CaGeO3 wollastonite / TASK / calculated excess of the least direct gap over the band gap in TASK: 0.12 eV
O6RuVY (C2, #5) / r2SCAN meta-GGA / largest atomic moment: 1.14 μB / magnetisation: 0.00 T / lead of parallel spins over the best other order: -3 meV per magnetic atom
F2RuS (P2_1, #4) / r2SCAN+rVV10 / energy of formation: -1.4 eV/atom
Mo2CoAs3 (P63/mmc) / r2SCAN+rVV10 / energy of formation: -0.3 eV/atom
BaCu3NbO5 (P-1, #2) / r2SCAN meta-GGA / energy of formation: -2.0 eV/atom
MgO2V (R-3m, #166) / r2SCAN meta-GGA / largest atomic moment: 2.08 μB / magnetisation: 0.00 T / lead of parallel spins over the best other order: -343 meV per magnetic atom
CoPdSr (Imma, #74) / r2SCAN meta-GGA / energy of formation: -0.1 eV/atom
NiCrO3 (R-3), (10-14) surface / r2SCAN meta-GGA / surface energy: 1.2 J/m2
As6Ni4Sn7 (R-3, #148) / r2SCAN meta-GGA / energy of formation: -0.1 eV/atom
CCl2N2S2 (P2_1/m, #11) / r2SCAN+rVV10 / net moment: 0.0 μB/atom
Mo2NW (C2/m, #12) / r2SCAN meta-GGA / volume: 13 Å³/atom
Hf2B2Bi (P-6m2), (0001) surface / r2SCAN meta-GGA / work function: 4.7 eV
Al2O8P2 (C2/c, #15) / r2SCAN meta-GGA / energy of formation: -2.8 eV/atom; vs lab value: AlPO4 (phase not stated): formation enthalpy -1733.8 kJ/mol (single crystal, 298 K)
O4Sc2Sn (C2/c, #15) / r2SCAN+rVV10 / net moment: 0.0 μB/atom
W2RhZn (P4/mmm) / r2SCAN meta-GGA / energy of formation: -0.2 eV/atom
B2GeNiO6 (R-3, #148), double counting: following, bands: pbesol, kelvin: 600 / PBEsol+DMFT at 600 K / magnetic ions' share of the states at the poorer edge of the gap by DMFT, taken as 0 if there is no gap or a wide band sets it: 6 %
GaN4SbZn2 (Pmn2_1, #31) / r2SCAN+rVV10 / energy of formation: -0.2 eV/atom
O5SbW (Pc, #7) / r2SCAN+rVV10 / volume: 13 Å³/atom
Ba3O4 (C2/m, #12) / r2SCAN meta-GGA / energy of formation: -2.5 eV/atom
B60Ba9O20 (C2, #5) / r2SCAN meta-GGA / volume: 10 Å³/atom
Br16Cd9 (R-3, #148) / r2SCAN+rVV10 / shear modulus: 9 GPa / Young's modulus: 25 GPa
CuO3Si (P-1, #2) / r2SCAN+U+rVV10 / shear modulus: 43 GPa / Young's modulus: 111 GPa
CoNa2NiO4 (Imma, #74) / HSE06 hybrid DFT / calculated band gap: 1.3 eV
double perovskite O6SbSr2Y / r2SCAN meta-GGA / density: 5.69 g/cm³ / energy above competing phases: -72 meV/atom / cohesive energy: 5.67 eV/atom